First-principles data

crystal	space group	system	method	remark	volume [Å³ per atom]
CsNa2H3	Immm	-	DFT (LDA)	-	17.9
monoclinic RaS₂	No. 15	-	HISS	-	31.7
tetragonal RbCl₂F	No. 123	-	DFT (r2SCAN)	-	27.0
monoclinic Hg₂SiGeSe₂	No. 7	-	DFT (LDA)	-	22.1
tetragonal SrMgZnIn₂	No. 119	-	DFT (r2SCAN)	-	26.0
Co2AgAl	Fmmm	-	DFT-PBEsol	doubtful: it relaxed to a cell whose proportions differ from the given one's by over 8%	12.6
rhombohedral AlBN₂	No. 160	+1% biaxial strain in the (0001) plane	DFT (r2SCAN)	-	8.3
rhombohedral Ga₃Al₂As₂Sb₃	No. 160	-	DFT (r2SCAN)	-	26.4